{"formula": "CuIn3Sb2Se2", "sg": "P-4m2", "xc": "r2SCAN+rVV10", "density [g/cm³]": 5.76, "energy above competing phases [meV/atom]": 56, "cohesive energy [eV/atom]": 3.20}
{"formula": "Cl2CrKS", "sg": "P4/mmm", "xc": "r2SCAN+rVV10", "density [g/cm³]": 2.88, "energy above competing phases [meV/atom]": 286, "cohesive energy [eV/atom]": 3.50, "states at Fermi level [per eV per atom]": 0.37}
{"formula": "Br3CsIn", "sg": "I4/m", "xc": "r2SCAN+rVV10", "density [g/cm³]": 4.38, "energy above competing phases [meV/atom]": 16, "cohesive energy [eV/atom]": 2.99}
{"formula": "PdF2", "sg": "P-1", "xc": "r²SCAN", "density [g/cm³]": 5.24, "energy above competing phases [meV/atom]": 75, "cohesive energy [eV/atom]": 3.29, "experiment": "PdF2 (phase not stated): cohesive energy = 3.46 eV per atom (heats of formation); PdF2 (tetragonal, P42/mnm): density = 5.8 g/cm³"}
{"formula": "KLaFe4O8", "sg": "P-31m", "xc": "r2SCAN+U", "density [g/cm³]": 4.29, "energy above competing phases [meV/atom]": 24}
{"formula": "KZn4Sb3", "sg": "P4/mmm", "xc": "r²SCAN", "density [g/cm³]": 5.24, "energy above competing phases [meV/atom]": 21, "cohesive energy [eV/atom]": 2.01, "states at Fermi level [per eV per atom]": 0.12}
{"formula": "calcium superoxide (Ca(O2)2)", "sg": "C2/m", "xc": "r²SCAN", "density [g/cm³]": 2.69, "energy above competing phases [meV/atom]": 128, "cohesive energy [eV/atom]": 3.87, "states at Fermi level [per eV per atom]": 0.05}
{"formula": "F3Mo7Rb3S14", "sg": "C2/m", "xc": "r2SCAN+rVV10", "density [g/cm³]": 4.27, "energy above competing phases [meV/atom]": 46, "cohesive energy [eV/atom]": 4.71}
{"formula": "Ca2NiO6Os", "sg": "P2_1/c", "xc": "r2SCAN+U", "density [g/cm³]": 6.22, "energy above competing phases [meV/atom]": -32, "states at Fermi level [per eV per atom]": 0.24}
{"formula": "N2S3Cl2", "sg": "P21", "xc": "r2SCAN+D4", "density [g/cm³]": 2.18, "energy above competing phases [meV/atom]": 303}
{"formula": "Hf2Co", "sg": "Fddd", "case": "no spin", "xc": "GGA-PBE", "density [g/cm³]": 12.77, "cohesive energy [eV/atom]": 6.23, "states at Fermi level [per eV per atom]": 1.21}
{"formula": "As2S", "sg": "Pmmn", "xc": "r2SCAN+rVV10", "density [g/cm³]": 3.97, "cohesive energy [eV/atom]": 3.11, "states at Fermi level [per eV per atom]": 0.008}
{"formula": "As3CoFe2Ti3", "sg": "Amm2", "xc": "r²SCAN", "density [g/cm³]": 7.24, "energy above competing phases [meV/atom]": 67, "cohesive energy [eV/atom]": 4.78, "states at Fermi level [per eV per atom]": 0.41}
{"formula": "Zr3Co", "sg": "Cmcm", "xc": "r²SCAN", "density [g/cm³]": 6.93, "energy above competing phases [meV/atom]": 24, "cohesive energy [eV/atom]": 5.58, "states at Fermi level [per eV per atom]": 0.98, "experiment": "density = 7.07 g/cm³ (PuBr3 (BRe3) type)"}
{"formula": "Cs3Pd6Se8", "sg": "Amm2", "xc": "r²SCAN", "density [g/cm³]": 5.27, "energy above competing phases [meV/atom]": 33, "cohesive energy [eV/atom]": 3.49, "states at Fermi level [per eV per atom]": 0.44}
{"formula": "C4N4O2ReTl3", "sg": "P-1", "xc": "r²SCAN", "density [g/cm³]": 5.47, "energy above competing phases [meV/atom]": 216, "cohesive energy [eV/atom]": 5.08}
{"formula": "K7Ni4S2Cl6", "sg": "Cmmm", "xc": "r²SCAN", "density [g/cm³]": 3.08, "energy above competing phases [meV/atom]": 45, "cohesive energy [eV/atom]": 3.59, "states at Fermi level [per eV per atom]": 0.20}
{"formula": "AgF6KRb2", "sg": "I4/m", "xc": "r²SCAN", "density [g/cm³]": 3.89, "energy above competing phases [meV/atom]": -29, "cohesive energy [eV/atom]": 3.39}
{"formula": "MoN3Y", "sg": "Pnma", "xc": "r²SCAN", "density [g/cm³]": 5.13, "cohesive energy [eV/atom]": 5.94}
{"formula": "half-Heusler MgPdSb", "xc": "r2SCAN+rVV10", "density [g/cm³]": 6.80, "energy above competing phases [meV/atom]": -48, "cohesive energy [eV/atom]": 3.67, "states at Fermi level [per eV per atom]": 0.40}
{"formula": "GePtSc", "sg": "Pnma", "xc": "r²SCAN", "density [g/cm³]": 9.97, "energy above competing phases [meV/atom]": -98, "cohesive energy [eV/atom]": 5.68, "states at Fermi level [per eV per atom]": 0.37}
{"formula": "Au3Cs3Sb2", "sg": "I-43m", "xc": "r²SCAN", "density [g/cm³]": 6.99, "energy above competing phases [meV/atom]": 187, "cohesive energy [eV/atom]": 2.57}
{"formula": "BK3S3", "sg": "P2_1/m", "xc": "GGA-PBE", "density [g/cm³]": 1.91, "cohesive energy [eV/atom]": 3.62}
{"formula": "Mn3Mo3O8", "sg": "C2/m", "xc": "r2SCAN+U", "density [g/cm³]": 5.65}